Compound; Space group; System; Method; Result
HfNb3O8; R-3m; +1% biaxial strain in the (0001) plane; r²SCAN; density of states within about 0.4 eV of the Fermi level 0.693 states/eV per atom
Pb4GeSi7; P3m1; at 8 GPa; WC; density of states within about 0.4 eV of the Fermi level 0.296 states/eV per atom
tetragonal CrRh2Pb; I4/mmm; (001) biaxial strain, ε_∥ = +2%, ε_⊥ = 0; GGA-PBEsol; "density of states within about 0.4 eV of the Fermi level 0.653 states/eV per atom; largest spin moment on one atom 2.914 μB; energy relative to the unstrained cell 13.69 meV/atom; mean in-plane stress, positive in tension 6.776 GPa"
trigonal PbGe14Si; P3m1; at 3 GPa; HSE; density of states within about 0.4 eV of the Fermi level 0.083 states/eV per atom
orthorhombic Rh2CuNiAl2; Fmm2; -; r²SCAN; density of states within about 0.4 eV of the Fermi level 0.603 states/eV per atom
Ti3Co2Si3; Cmcm; +2.4% uniaxial strain along [010], other dimensions held; GGA-PBEsol; "density of states within about 0.4 eV of the Fermi level 0.802 states/eV per atom; energy relative to the unstrained cell 6.110 meV/atom; uniaxial stress, positive in tension 6.378 GPa"
Ti3MoRu2; P-3m1; -; GGA-PBEsol; density of states within about 0.4 eV of the Fermi level 0.788 states/eV per atom
trigonal V4ZrS10; P-3m1; (0001) biaxial strain, ε_∥ = -3%, ε_⊥ = 0; rev-vdW-DF2; "density of states within about 0.4 eV of the Fermi level 0.586 states/eV per atom; spin polarisation near the Fermi level 0.94 %; largest spin moment on one atom 0.249 μB; energy relative to the unstrained cell 16.64 meV/atom; mean in-plane stress, positive in tension -5.008 GPa"
tetragonal MoMnAs; P4/nmm; -1.5% uniaxial deformation along [100]; EV93; "density of states within about 0.4 eV of the Fermi level 0.656 states/eV per atom; largest spin moment on one atom 3.207 μB"
Ta2RuAl3; P63/mmc; -; rSCAN; density of states within about 0.4 eV of the Fermi level 0.608 states/eV per atom
orthorhombic La2GaAl2Sn; Ama2; -; r²SCAN; "density of states within about 0.4 eV of the Fermi level 0.399 states/eV per atom; energy relative to the P-6m2 order with 25% unlike pairs -25.95 meV/atom"
trigonal TiWS2Se2; P-3m1; -; DFT-LDA; density of states within about 0.4 eV of the Fermi level 0.307 states/eV per atom